Simulation summary

[LAK on r2SCAN geometries] amorphous indium gallium zinc oxide with an atomic ratio of In:Ga:Zn = 3:2:1, O atom (neighbours Zn at 1.89 Å (which has 4 O), In at 2.02 Å (4 O), In at 2.11 Å (5 O); 3.56 Å from the defect) at an O vacancy holding one H (charge +1; as H on metal; the missing O was bonded to 1 In, 2 Ga and 1 Zn; nearest metals Ga at 1.8 Å, In at 2.0 Å, Ga at 2.6 Å, Zn at 3.1 Å and Ga at 3.2 Å) (remark: such values missed their lab check; a learned potential made the glass): quadrupole coupling C_Q of ¹⁷O = 4.01 MHz, field-gradient asymmetry η = 0.67
[LAK on r2SCAN geometries] amorphous In-Ga-Zn oxide (In:Ga:Zn = 2:1:3), O atom (bonded to 1 In and 3 Zn; 2.79 Å from the defect) at interstitial H (charge -1; as H on metal; nearest metals Zn at 1.7 Å, Zn at 1.7 Å, Zn at 2.6 Å, Zn at 2.7 Å and Zn at 3.0 Å) (remark: such values missed their lab check; a learned potential made the glass; usually not the lowest form at this charge; includes a lasting rearrangement of the glass): quadrupole coupling C_Q of ¹⁷O = -1.69 MHz
[r2SCAN] amorphous In-Ga oxide (In:Ga = 2:1), O atom (bonded to 2 In and 1 Ga; 2.65 Å from the defect) at an O vacancy holding one H (charge -1; as H on metal; the missing O was bonded to 2 In and 2 Ga; nearest metals In at 1.6 Å, In at 2.0 Å, Ga at 2.2 Å, Ga at 3.0 Å and Ga at 3.3 Å) (remark: such values missed their lab check; a learned potential made the glass; it may ionize in a larger cell; metals trap two of the electrons, and in HSE06 such forms are almost never as stable as charge +1; includes a lasting rearrangement of the glass): quadrupole coupling C_Q of ¹⁷O = 3.04 MHz, field-gradient asymmetry η = 0.63
[r2SCAN] amorphous InGaZnO4 (cooled at 270 K/ps), O atom (bonded to 1 In and 2 Ga; 2.79 Å from the defect) at an O vacancy with one H 2.7 Å away (charge -1; as H on metal; the missing O was bonded to 1 In, 1 Ga and 1 Zn; the metals nearest to the vacant site are In at 1.3 Å, Ga at 1.6 Å, Zn at 2.7 Å, In at 3.1 Å and Ga at 3.4 Å) (remark: such values missed their lab check; a learned potential made the glass; metals trap two of the electrons, and in HSE06 such forms are almost never as stable as charge +1): quadrupole coupling C_Q of ¹⁷O = 6.21 MHz, field-gradient asymmetry η = 0.35
[r2SCAN] In-Zn-O in the amorphous phase (In:Zn at. ratio 5:1), O atom (bonded to 2 In and 1 Zn; 2.84 Å from the defect) at interstitial H (charge +1; as a hydroxyl; nearest metals In at 2.6 Å, In at 2.6 Å, In at 2.6 Å, In at 2.8 Å and In at 3.4 Å) (remark: such values missed their lab check; a learned potential made the glass): quadrupole coupling C_Q of ¹⁷O = 5.13 MHz, field-gradient asymmetry η = 0.40
[r2SCAN] In-Ga-O in the amorphous phase (In:Ga at. ratio 1:5), O atom (bonded to 3 Ga; 2.96 Å from the defect) at an O vacancy (charge 0; the missing O was bonded to 1 In and 2 Ga; nearest metals Ga at 1.3 Å, Ga at 1.4 Å, In at 2.6 Å, Ga at 3.3 Å and In at 3.7 Å) (remark: such values missed their lab check; a learned potential made the glass): quadrupole coupling C_Q of ¹⁷O = 5.59 MHz, field-gradient asymmetry η = 0.34
[LAK on r2SCAN geometries] In-Zn-O in the amorphous phase (In:Zn at. ratio 2:1), O atom (bonded to 2 In and 2 Zn; 2.81 Å from the defect) at interstitial H (charge -1; as H on metal; nearest metals In at 1.9 Å, In at 1.9 Å, In at 2.5 Å, In at 3.1 Å and In at 3.4 Å) (remark: such values missed their lab check; a learned potential made the glass; the structure isn't a minimum in HSE06; usually not the lowest form at this charge; includes a lasting rearrangement of the glass): quadrupole coupling C_Q of ¹⁷O = -2.45 MHz
[HSE06 on r2SCAN geometries] amorphous Ga-Zn oxide (Ga:Zn = 2:1), O atom (neighbours Ga at 1.86 Å (which has 4 O), Zn at 2.01 Å (4 O), Zn at 2.06 Å (4 O), Zn at 2.15 Å (4 O); 2.42 Å from the defect) at an O vacancy (charge +2; the missing O was bonded to 2 Ga and 1 Zn; nearest metals Zn at 1.9 Å, Ga at 2.5 Å, Ga at 2.8 Å, Ga at 2.8 Å and Ga at 3.2 Å) (remark: such values missed their lab check; a learned potential made the glass): quadrupole coupling C_Q of ¹⁷O = -3.05 MHz, field-gradient asymmetry η = 0.50